First-principles data

Crystal; Space group; Case; Method; Result; experiment
HgMgSi2As3P; #1; -; PET-OMAD-S+D3(BJ) (machine-learned potential); volume 22.1 Å³ per atom; -
LiNaK2TeSe; #24; -; r2SCAN; formation enthalpy -1.26 eV/atom; -
NbPbO3; #221; -; r2SCAN; Poisson's ratio νH in the Hill approximation 0.415; -
Al3BP4; #38; -; PBEsol; volume 18.1 Å³ per atom; -
AlN; #225; at 10 GPa; MGGAC; calculated energy gap 6.36 eV; AlN (adamantine, P63mc) at ambient pressure: band gap = 6.2 eV (300 K)
In4BSb5; #160; -; HSE06; volume 31.7 Å³ per atom; -
AlGa3NSb2As; #6; -; PBEsol; formation enthalpy -0.13 eV/atom; -
Pd3CuAg2O6; P2/m; -; r2SCAN; formation enthalpy -0.48 eV/atom; -